## amorphous InGaZnO4, Zn atom (bonded to 5 O; 3.63 Å from the defect) at an O vacancy holding one H (charge +1; as H on metal; the missing O was bonded to 3 In and 1 Ga; nearest metals In at 2.1 Å, In at 2.2 Å, Ga at 2.3 Å, In at 2.3 Å and Ga at 3.3 Å)
DFT-r2SCAN results
remark: such values missed their lab check; a learned potential made the glass; the sign means little, as η is near 1
⁶⁷Zn quadrupole coupling constant (C_Q): -21.3 MHz
electric field gradient asymmetry parameter: 0.97